| Compound | Symmetry | System | Functional | Remark | Result | experiment |
|---|---|---|---|---|---|---|
| BaLaGaO4(100) surface | I4mm | 7.9 Å thin film | PBE0@PBE | - | calculated band gap 4.30 eV | - |
| W3MoSe4Te4 | Pm | - | r2SCAN+rVV10 | doubtful: it includes the strain energy of another functional's geometry | formation energy -0.36 eV per atom | - |
| α-SnSe | Pnma | sheet, 2 layers | rev-vdW-DF2 | - | mean distance to the nearest neighbour 2.746 Å; height between the outermost atoms 8.742 Å; mean spacing of the layers 5.817 Å | - |
| TiMoN2 | P3m1 | P(N) (site 4 of 4), x_P = 25% | revPBE | - | density of states within about 0.4 eV of the Fermi level 0.553 states/eV per atom; net spin moment of the cell 0.001 μB; largest spin moment on one atom 0.002 μB | - |
| CsCl-type MnPd(110) surface | - | 17.4 Å thin film | LDA (VWN) | not the ground state | density of states within about 0.2 eV of the Fermi level 0.545 states/eV per atom; spin polarisation near the Fermi level -42.78 %; largest spin moment on one atom 3.970 μB | - |
| vacancy-ordered double perovskite caesium hafnium chloride(111) surface | - | 17.9 Å thin film | HSE06@PBE | - | ionization potential 7.79 eV | - |
| B2NP(11-20) surface | R3m | 4.3 Å thin film | PBEsol | - | surface energy 1.11 J/m² | - |
| SrF2 (strontium difluoride) | - | film, in (111) orientation,, thickness: approx. 10 Å | HSE06 | - | ionization potential 9.33 eV | - |
| rhombohedral diantimony triselenide | - | free-standing 2D crystal, 1L | PBE+D3 | - | calculated smallest direct gap 0.994 eV | bulk Sb2Se3 (phase not stated): smallest direct gap = 1.17 eV (polycrystal, stoichiometric) |
| ω-zirconium | - | Ti(Zr) (11-fold site), x_Ti = 11.1% | SCAN | - | density of states within about 0.4 eV of the Fermi level 0.984 states/eV per atom | - |
| SnSi2Ge3 | P3m1 | V(Sn)^0, 24-atom simulation cell | PBEsol | - | density of states within about 0.4 eV of the Fermi level 0.258 states/eV per atom | - |
| MoN (molybdenum mononitride) | Amm2 | W(Mo), 6.25% W doping, -3% biaxial strain in the (10-10) plane | PBEsol | - | lattice constant a 2.741 Å; lattice constant b 2.759 Å; lattice constant c 5.037 Å; mean distance from the doped site to its 6 nearest neighbours 2.116 Å; change in volume per atom 0.056 % | - |
| TaWN2(100) surface | Pmn21 | 9.2 Å thin film | PBEsol | - | density of states within about 0.2 eV of the Fermi level 0.397 states/eV per atom | - |
| wurtzite magnesium monoxide | - | - | AM05 | doubtful: it includes the strain energy of another functional's geometry | formation energy -2.55 eV per atom | MgO (periclase, Fm-3m): formation enthalpy = -143.84 kcal/mol, or -3.1188 eV/atom |
| TaNb3O8 | Cmmm | - | MACE-MPA-0 (machine-learned potential) | - | shear modulus (Hill average) 75.37 GPa; Young's modulus (Hill average) 204.6 GPa | - |
| Mn2CoCuSb2 | P-4m2 | - | PBE | - | net magnetic moment 1.33 μB per atom | - |
| HgTe | F-43m | - | r²SCAN | - | longitudinal speed of sound in a polycrystal 2.752 km/s; transverse speed of sound in a polycrystal 1.328 km/s; elastic Debye temperature 135.2 K | longitudinal speed of sound = 2.76 km/s (298 K), Debye temperature = 142 K (zinc blende, from elastic constants) |
| K4AgAuBi2 | C2/m | - | PBE | - | longitudinal speed of sound in a polycrystal 2.245 km/s; transverse speed of sound in a polycrystal 1.217 km/s; elastic Debye temperature 121.6 K | - |
| Mn2AlSb | P21 | - | SevenNet-0 (machine-learned potential) | - | volume 15.0 Å³ per atom | - |
| In2CS | R3m | - | r²SCAN | - | formation energy 0.08 eV per atom | - |
| InGa5N6 | P3m1 | V(N)^0 (site 1 of 6), 36-atom cell, chemical potentials of the pure elements | PBEsol | doubtful: it includes the strain energy of another functional's geometry | formation energy 3.73 eV | - |
| KNaNb2O6 | R3 | - | PBEsol | doubtful: it includes the strain energy of another functional's geometry | formation energy -2.49 eV per atom | - |
| SnO2 (tin(IV) oxide) | P3221 | (0001) slab, 8.5 Å thin film | r²SCAN | - | electron affinity 5.67 eV | SnO2 (P42/mnm): electron affinity = 4.8 eV |
| full-Heusler LiPd2Ge(110) surface | - | 8.5 Å thin film | PBEsol | - | work function 4.29 eV | - |